Computed values

Crystal  Space group  Case  Functional  Remark  Result
BaP3  C2/m  As substituting for P (3-fold site), 1 in 24  MACE-MPA-0 (machine-learned potential)  -  substitutional energy 0.3 eV
CaLa4N4  I4/m  (001) surface, 10.5 Å film  DFT (r2SCAN)  -  average nearest-neighbour interatomic distance 2.385 Å; slab thickness between the outermost nuclei 8.105 Å; shortest interatomic contact 2.356 Å
monoclinic V₇PbAl₄C₄  Cm  pair in the close arrangement  hybrid DFT (HSE06)  -  density of states N(E) averaged over approximately EF ± 0.4 eV 0.362 states/eV per atom
Nb2Sn3S10  C2/m  -  PET-MAD-S 1.6+D3(BJ) (machine-learned potential)  -  ΔEf -0.8 eV/atom
monoclinic Mn₂Fe₅Ni₃  P2/m  neutral antisite nickel on the manganese sublattice (Ni_Mn), 40 atoms per supercell  BEEF-vdW  -  density of states N(E) averaged over approximately EF ± 0.4 eV 1.084 states/eV per atom; DOS spin polarization near EF -33.00 %; net magnetic moment of the simulation cell (spin only) 83.05 μB; largest single-site spin moment (m_max) 3.133 μB
rhombohedral Ge₆SiC  R3m  -  DFT-LDA  -  density of states N(E) averaged over approximately EF ± 0.4 eV 0.100 states/eV per atom
tetragonal MoWFe₄Pt₆  I4/mmm  -  DFT (r2SCAN)  -  density of states N(E) averaged over approximately EF ± 0.4 eV 0.601 states/eV per atom; DOS spin polarization near EF -28.31 %; largest single-site spin moment (m_max) 3.258 μB; mixing enthalpy with respect to P4/mmm MoFe₂Pt₃ and P4/mmm WFe₂Pt₃ -1.655 meV atom⁻¹
tetragonal Co₃Pd  P4/mmm  neutral palladium vacancy defect (Vac_Pd), 32 atoms per supercell  HISS  doubtful: the cells may be in different spin or electronic states, so their differences needn't come from the stated change  net magnetic moment of the simulation cell (spin only) 50.06 μB; largest single-site spin moment (m_max) 2.232 μB
LuYO₄  -  (010) thin film, thickness ≈ 7 Å, indices referred to the ordered cell, Dy substituted for the outermost Lu  DFT (PBEsol)  -  largest single-site spin moment (m_max) 4.771 μB
monoclinic SnPt₂O₆  C2/m  ultrathin sheet, 1 ML  GW (G0W0@PBEsol)  -  calculated electronic band gap 3.9 eV
Ga7P6As  R3  Sn substituting for Ga (site 3 of 3), 1 in 14  DFT-LDA  doubtful: it includes the strain energy of another functional's geometry  substitutional energy 1.7 eV
trigonal Pt₂Al₃  P-3m1  tin at the aluminum position (Sn_Al) (11-fold site), 1 in every 27 substituted  DFT (r2SCAN)  -  density of states N(E) averaged over approximately EF ± 0.4 eV 0.171 states/eV per atom
hexagonal ordered NaSe₀.₅S₀.₅  P6₃mc  -  DFT (PBEsol)  doubtful  mean high-frequency relative permittivity 5.295; polarization-averaged long-wavelength refractive index 2.301
orthorhombic Ba₂CuSi₃  Fmmm  -  DFT (r2SCAN)  -  a-axis lattice constant 8.343 Å; lattice constant b 10.06 Å; c-axis length 14.44 Å; ρ 4.629 g cm⁻³; average nearest-neighbour interatomic distance 2.754 Å; mean bond length at the Cu site for 3-fold coordination 2.403 Å
cubic TaRuCoAl  F-43m  iridium at the cobalt position (Ir_Co), 1 in every 8 substituted  hybrid DFT (HSE06)  -  density of states N(E) averaged over approximately EF ± 0.4 eV 0.227 states/eV per atom; DOS spin polarization near EF 98.80 %; net magnetic moment of the simulation cell (spin only) 8 μB; largest single-site spin moment (m_max) 1.718 μB
trigonal Cs₂MoF₆  P-3m1  potassium at the cesium position (K_Cs), 1 in every 6 substituted  DFT (PBEsol)  -  density of states N(E) averaged over approximately EF ± 0.4 eV 0.462 states/eV per atom; DOS spin polarization near EF 100 %; net magnetic moment of the simulation cell (spin only) 6 μB; largest single-site spin moment (m_max) 1.216 μB
tetragonal HfZr₄CN₄  I4mm  arsenic at the nitrogen position (As_N) (site 2 of 4), 1 in every 20 substituted  DFT (PBEsol)  -  density of states N(E) averaged over approximately EF ± 0.4 eV 0.284 states/eV per atom
K2NiF4-type Ba₂ZrO₄  -  calcium at the zirconium position (Ca_Zr), 1 in every 5 substituted  optB86b-vdW  doubtful: it includes the strain energy of another functional's geometry  substitutional energy 6.6 eV
trigonal ZrSn₃S₅Se₃  P3m1  neutral antisite selenium on the tin sublattice (Se_Sn) (site 3 of 3), vs. pure elements, 36 atoms/cell  rev-vdW-DF2  doubtful: it includes the strain energy of another functional's geometry  formation energy E_f 1.7 eV
monoclinic W₂Mo₃S₉Se  Cm  ultrathin sheet, 2-layer slab  HISS+SOC  -  calculated electronic band gap 1.7 eV
tetragonal Ta₂Ru₃Co₃  P-4m2  platinum at the cobalt position (Pt_Co) (next to 4 Co, 4 Ru and 4 Ta), 1 in every 12 substituted  DFT (PBEsol)  -  density of states N(E) averaged over approximately EF ± 0.4 eV 1.058 states/eV per atom
triclinic SiSbTe₂S  P1  -  rev-vdW-DF2  -  average electron effective mass 0.16 mₑ
tetragonal CaPd₂InGa  P4/nmm  (1 0 0) slab, 4.3 Å slab  DFT (PBEsol)  -  surface energy per unit area 1.0 J/m²
tetragonal CaCoMnGe₂  I-4m2  -  DFT (PBEsol)  -  density of states N(E) averaged over approximately EF ± 0.4 eV 0.605 states/eV per atom; DOS spin polarization near EF -23.17 %; largest single-site spin moment (m_max) 2.399 μB